HCOOH* → CHOH* + O* on Mo(110) precovered with 5.3 Br/nm², 1.12 nm² cell | harmonic transition-state theory on RPBE//rev-vdW-DF2 (remark: the barrier may be too high, as the path starts above the reactants' lowest state; any barrier to entering the layer is left out) | log10 of the reaction probability per collision from the gas (300 °C, if the layer doesn't block it): -9.0
reaction AlH$_3$Cl* + Cu* → AlH$_2$Cl* + CuH* on Al-terminated θ-CuAl$_2$(001) | r²SCAN+rVV10//rev-vdW-DF2 (remark: the same calculation in rev-vdW-DF2 missed its lab check; the surface itself rearranges; the saddle has no imaginary mode on a rigid slab) | activation barrier from the separately adsorbed reactants: 0.38 eV
gaseous ReBr2 | ωB97M-V//PBE0-D3(BJ) | ground-state spin multiplicity: 6
gaseous SeCl(NH2), name: amidochloroselenium | CCSD(T)//ωB97X-D3(BJ) (remark: not checked against measurements) | vertical ionization energy: 9.14 eV | adiabatic ionization energy: 8.78 eV | adiabatic electron affinity (the anion is in loosely held pieces): 1.76 eV | anion vertical detachment energy (the anion is in loosely held pieces): 4.38 eV
ring scission of cyclo[CCCHCHCH]* giving the open chain CCHCHCHC* on Si-terminated TaSi$_2$(10$\bar{1}$2) | rev-vdW-DF2 (remark: this method missed its lab check; the surface itself rearranges) | activation barrier from the adsorbed reactant: 1.15 eV
α-quartz silicon(IV) oxide, carbon substituting for silicon (CSi), net spin 1 μB at charge -1 and 0 μB at charge -2 | r²SCAN (remark: it has rearranged away from the named sites; one charge is never the lowest (negative U); the same atoms are lower as another defect; this method missed its lab check) | transition level above valence band (-1/-2): 6.42 eV | transition level below conduction band (-1/-2): 0.19 eV
NH$_2$/NH-terminated β-Si$_3$N$_4$(0001) (6.0 and 6.0 nm⁻², respectively), reaction N-H* + SiH2(NEt2)2 → N-SiH(NEt2)2* + H2 (first ligand exchange), 1.50 nm² cell | rev-vdW-DF2//r²SCAN+rVV10 (remark: r2SCAN+rVV10 missed its lab check on barriers) | activation barrier (from the adsorbed state): 1.40 eV | transition-state energy (relative to the separated reactants): 0.78 eV | reverse barrier (from the adsorbed products): 1.71 eV | overall barrier (largest rise from any state to a later one, desorption included): 1.40 eV
TiI4 adsorbate on a fluorinated m-HfO2(-111) slab, 18.3 F atoms/nm², coverage 0.76 per nm², intact | RPBE-D3//r²SCAN+rVV10 (remark: not checked against measurements; the surface is metastable, as it has a lower form; a bond of the surface opens) | adsorption energy (negative if bound): -0.50 eV
ferroelectric o-phase (Pca21) ZrO$_2$ (001) layer between two grounded Re (0001) contacts, 8 cation planes thick, hcp Re strained to fit the film, abrupt single-domain model, polarization counted from cubic fluorite | PBEsol on r²SCAN+rVV10 geometries (remark: the same calculation in HSE06 missed its lab check; the electrode is strained by up to 6.0%) | electron barrier (interface that the polarization points away from): 1.29 eV | electron barrier (interface that the polarization points toward): 1.82 eV | hole barrier (interface that the polarization points away from): 2.58 eV | hole barrier (interface that the polarization points toward): 2.06 eV
Fe–As pair (neutral atoms, isolated), lowest electronic state found, positive if the As end is positive | scalar-relativistic r²SCAN | dipole moment (2 Å apart): -3.24 D
first transition state in the aqueous cleavage of the Si-O bond of Si(NHSiH3)(OSiH3)(OH)-OSiH3 (a cluster model of silicon oxynitride) by HF2⁻, 3 further explicit waters, etchant at 1 mol/L, associative path; at this point: Si-F forms | B3LYP-D4/C-PCM | Si-O distance (bond to the leaving group): 1.671 Å | magnitude of the imaginary frequency: 111 cm-1 | Si-F distance (forming bond): 2.286 Å | angle between the forming bond and the bond to the leaving group: 179 degrees
elementary step SiBr$_3$CH$_3$* + * → SiBr$_3$* + CH$_3$* on tetragonal MoSi$_2$(112) with Si termination | r²SCAN+rVV10//rev-vdW-DF2 (remark: not checked against measurements) | reaction energy (each species adsorbed separately): -1.28 eV
elemental silicon-I, niobium interstitial (Nb$_\text{i}$), charge 0, spin 1/2, about C3v symmetry, nucleus: Si with 4 Si at 2.35 to 2.48 Å and 1 Nb at 2.74 Å, 2.74 Å from the atom with the most spin, mean of 3 alike | r²SCAN on HSE06 geometries (remark: sensitive to the k-mesh; the isotropic part lacks core polarization) | isotropic ²⁹Si hyperfine coupling a: -13.0 MHz | axial ²⁹Si hyperfine coupling b (A∥ = a + 2b): -9.56 MHz
4H-carborundum (space group P6$_3$mc, no. 186), oxygen substituting for carbon (OC), 4H polytype, charge 0, on the C site with 4 Si at 1.89 Å, atom: O with 2 Si at 1.68 Å, part of the defect | r²SCAN ΔSCF (remark: such values missed their lab check) | core-level O 1s binding-energy shift (relative to O on C's site at charge +2): -2.73 eV | initial-state part of the O 1s shift (relative to O on C's site at charge +2): -3.20 eV | final-state (screening) part of the O 1s shift (relative to O on C's site at charge +2): 0.47 eV
Si-terminated bare CoSi$_2$(111) surface (outermost trilayer Si-Co-Si), C atom (in CH3; bonded to 3 H, and to Si of the surface) of reacted AlHMe2 (split into CH3Al (on Co and Si), H (on Co and Si) and CH3 (on Si)), coverage 0.91 per nm² | PBEsol ΔSCF on r²SCAN+rVV10 geometries (remark: not checked against measurements; other products may be lower) | core-level C 1s binding-energy shift (relative to C bonded to 3 H and Al in gaseous AlHMe2, after adding the adsorbate-free surface's work function): -1.22 eV
near-interfacial (V_O + NH) defect in a-SiO$_2$/a-InGaZnO$_4$ heterostructure model 2, 5.7 Å into the amorphous SiO2 from interface 2 | HSE (remark: one site in one model; shallow levels aren't counted) | stable charge across the gap of amorphous InGaZnO4: 0.00 e
amorphous Ga2O3, Ga atom (bonded to 4 O; 3.57 Å from the defect) at an O vacancy (charge 0; the missing O was bonded to 3 Ga; nearest metals Ga at 1.1 Å, Ga at 1.7 Å, Ga at 2.6 Å, Ga at 3.1 Å and Ga at 3.5 Å) | HSE06 on r²SCAN geometries (remark: such values missed their lab check; a learned potential made the glass) | quadrupole coupling C_Q of ⁷¹Ga: 17.7 MHz
a parallel bilayer of MoS2 in AbA BcB stacking, under a vertical pressure of 2 GPa, sites lettered from the bottom, anions in capitals | rev-vdW-DF2 (remark: not checked against measurements) | electrostatic potential step (vacuum above minus below): -91.1 mV | interlayer shear mode of rigid layers: 29.6 cm-1 | interlayer breathing mode of rigid layers: 49.6 cm-1 | splitting of the top two valence bands at K: 101 meV | mean electrostatic potential at the upper layer's atoms minus the lower's: -88.3 mV
loss of one H atom from adsorbed CH$_3$NC to the Ru(0001) surface, leaving CH$_2$NC* and H* | rev-vdW-DF2 (remark: not checked against measurements) | reaction energy (each species adsorbed separately): -0.01 eV
substitutional N on the O site in amorphous In-Ga-O (In:Ga = 3:1), at an O site originally bonded to Ga at 1.91 Å, In at 2.20 Å, In at 2.21 Å, In at 2.33 Å, Fermi level at the conduction band minimum, against ½N2 and ½O2 | HISS (remark: a learned potential made the glass; not checked against measurements, and a related check on crystals missed; one site in one model) | formation energy (charge +1): 5.31 eV | formation energy (charge -1): 3.43 eV
bixbyite diindium trioxide (space group Ia$\bar{3}$, no. 206), silver substituting for indium (AgIn), C2-symmetric In site, neutral, 1e20 defects/cm³ | PBEsol (partly with r²SCAN force constants) + T-matrix and Boltzmann transport (remark: the same calculation in r2SCAN missed its lab check; the change in the bonds probably reaches beyond the atoms calculated) | reduction of the lattice thermal conductivity at 300 K: 5.1 % | added thermal resistivity at 300 K: 4.2 m K/kW
the reaction HCOOH* → HCO* + OH* on Rh(211) | harmonic transition-state theory on RPBE//rev-vdW-DF2 | log10 of the forward rate constant in s⁻¹ (200 °C): 2.7 | log10 of the forward rate constant in s⁻¹ (300 °C): 4.3 | log10 of the forward rate constant in s⁻¹ (400 °C): 5.4 | log10 of the backward rate constant in s⁻¹ (300 °C, per site at unit coverages): 4.2 | log10 of the reaction probability per collision from the gas (300 °C): -8.9
Ge-site-doped SiGe (F-43m) with 3.7×10²⁰ Al atoms per cm³ (1.56% of that sublattice), ordered alloy, periodic array of neutral dopants, at the undoped r2SCAN lattice, no spin-orbit coupling | r²SCAN (remark: the same calculation in HSE06 missed its lab check) | optical effective mass (undoped host with as many holes in rigid bands): 0.298 m_e | unscreened plasma energy (undoped host with as many holes in rigid bands): 1.30 eV
F on O's site in amorphous Ga-Zn oxide (Ga:Zn = 1:5), at an O site originally bonded to Zn at 1.93 Å, Zn at 1.95 Å, Zn at 1.95 Å, Zn at 2.02 Å | HISS (remark: a learned potential made the glass; not checked against measurements; one site in one model) | reaction energy of filling the O vacancy (negative if favourable) (from ½F2, charge 0 when empty and +1 when filled, Fermi level at the conduction band minimum): -3.89 eV | reaction energy of filling the O vacancy (negative if favourable) (from ½F2, charge +2 when empty and +1 when filled, Fermi level at the conduction band minimum): -6.59 eV
Ti$_3$AlC (space group Pm$\bar{3}$m, no. 221), r2SCAN structure | PBEsol + Boltzmann transport with a constant mean free path (remark: the same calculation in r2SCAN missed its lab check; the lattice has imaginary phonons at 295 K in one or more functionals) | ordinary weak-field Hall coefficient at 295 K (negative if electron-like): 2.13 ×10⁻¹⁰ m³/C
amorphous InGaZnO$_4$, O atom (neighbours Ga at 1.83 Å (which has 4 O), Zn at 1.98 Å (5 O), In at 2.04 Å (5 O)), defect-free, quenched sample 3, 1 eV broadening, energy scale calibrated to ZnO's measured peak | LAK with a full core hole on r²SCAN geometries (remark: not checked against measurements; a learned potential made the glass) | peak cross-section of the O K-edge absorption (1st of 5 peaks): 0.82 Mb | peak cross-section of the O K-edge absorption (2nd of 5 peaks): 0.81 Mb | peak cross-section of the O K-edge absorption (3rd of 5 peaks): 0.44 Mb | peak cross-section of the O K-edge absorption (4th of 5 peaks): 0.32 Mb | peak cross-section of the O K-edge absorption (5th of 5 peaks): 0.40 Mb
Si-doped polar orthorhombic Hf$_{0.5}$Zr$_{0.5}$O$_2$ (Pca2₁) with Si on 3.12% of cation sites, stress-free, one quasi-random Zr16Hf15SiO64 cell, uniform polarization reversal through the tetragonal structure | r²SCAN (remark: not checked against measurements) | switching barrier: 24.7 meV per formula unit | energy of the reversed state relative to the start, with the dopants left in place: -0.7 meV per formula unit | spontaneous polarization (half the charge switched along c): 47.9 μC/cm²
Be–W pair (neutral atoms, isolated), lowest electronic state found, head-on collision, by centre-of-mass energy | scalar-relativistic PBE0 (remark: not checked against measurements; lacks spin-orbit coupling, which matters here) | distance of closest approach (at 1 eV): 1.752 Å | distance of closest approach (at 3 eV): 1.577 Å | distance of closest approach (at 10 eV): 1.301 Å | distance of closest approach (at 30 eV): 1.040 Å | distance of closest approach (at 100 eV): 0.792 Å
a-Si$_2$N$_2$O with mixed termination (1.7 NH$_2$ + 3.4 OH + 3.4 NH per nm²), reaction O-H* + SiHCl3 → O-SiHCl2* + HCl, 1.18 nm² cell | optB88-vdW//r²SCAN+rVV10 (remark: r2SCAN+rVV10 missed its lab check on barriers; its edge-sharing tetrahedra may be unusually reactive; one patch of a glass that a learned potential made; the slab has a lower form) | transition-state energy (relative to the separated reactants): -0.27 eV
atomic chlorine on Ni-terminated delta-Ni$_2$Si(100) (axes b < a < c), 1.05 nm² cell | r²SCAN+rVV10//rev-vdW-DF2 (remark: not checked against measurements) | mean formation energy per adsorbate (1.0 per nm², against Cl2(g)): -2.38 eV | mean formation energy per adsorbate (1.9 per nm², against Cl2(g)): -2.35 eV | mean formation energy per adsorbate (3.8 per nm², against Cl2(g)): -2.21 eV | mean formation energy per adsorbate (5.7 per nm², against Cl2(g)): -2.16 eV | mean formation energy per adsorbate (7.6 per nm², against Cl2(g)): -2.15 eV | mean formation energy per adsorbate (8.6 per nm², against Cl2(g)): -1.98 eV
O on Se's site in free-standing monolayer GeSe (puckered) | rev-vdW-DF2 | most stable charge with Fermi level in mid gap: 0.00 e
gaseous LuMe3, name: trimethyllutetium | binary-encounter-Bethe (BEB) theory on Hartree-Fock orbitals with an ωB97M-V threshold (remark: not checked against measurements; Hartree-Fock's electronic state may differ from DFT's) | peak total electron-impact ionization cross section: 14.2 Å² | electron energy at the peak of the ionization cross section: 70 eV